DFT results

According to DFT (PBEsol), Zr4TaC5 (space group I4/mmm) (+1.6% uniaxial strain along [100], other dimensions held) has a mean distance to the nearest neighbour of 2.279 Å, a shortest distance from C to its first shell of neighbours of 2.216 Å and a longest distance from C to its first shell of neighbours of 2.388 Å. According to DFT (PBE), YHg (space group Pm-3m) has a density of states within about 0.2 eV of the Fermi level of 1.069 states/eV per atom, a mean Fermi velocity of 3.533 10⁵ m/s, a shear modulus (Hill average) of 26.05 GPa, a Young's modulus (Hill average) of 68.99 GPa, an elastic constant C11 of 87.45 GPa and an elastic constant C12 of 54.38 GPa. According to PBE+U, Gd3Pt3Ga8 (space group Immm) has a largest spin moment on one atom of 6.940 μB. At the HSE06@PBE level, NaSrP (space group P-62m) (-1% biaxial strain in the (0001) plane) shows a calculated band gap of 2.09 eV. At the DFT (PBEsol) level, Cr2Mo5 (space group Fmmm, #69) shows an energy of formation of 0.08 eV per atom. At the PET-OMat-S (machine-learned potential) level, Ag3Cu2NiSn2 (space group Pm, #6) shows a shear modulus (Hill average) of 23.82 GPa and a Young's modulus (Hill average) of 65.47 GPa. At the optB88-vdW level, AlGa2N4Y (space group P-42m, #111) shows a hole mass (harmonic mean over directions) of 1.231 m_e. According to DFT (PBEsol), Cl5K3Rb2 (space group C2/m, #12) (ε_biax = -1.2% in the (010) plane) has a mean electron mass of 0.37 electron masses. According to DFT (PBE), a sheet of Hf3TaS6Se2 (+1.5% biaxial strain in its plane) has a work function of 5.28 eV. According to DFT (PBEsol), yttrium platinum bismuthide (YPtBi) (space group F-43m, #216) has a shear modulus (Hill average) of 45.42 GPa, a Young's modulus (Hill average) of 118.1 GPa, an elastic constant C11 of 158.7 GPa, an elastic constant C12 of 68.18 GPa, an elastic constant C44 of 45.53 GPa and a Poisson's ratio (Hill average) of 0.300. At the SevenNet-0 (machine-learned potential) level, GeO8Si2Sn (space group P2/m, #10) ([010] axis strained uniaxially by +1%) shows a volume of 9.6 Å³ per atom. At the BKS (force field) level, stishovite (silicon dioxide) ([100]–[001] shear strain: +3.6%) shows an energy relative to the unstrained cell of 8.488 meV/atom and a shear stress of 9.895 GPa.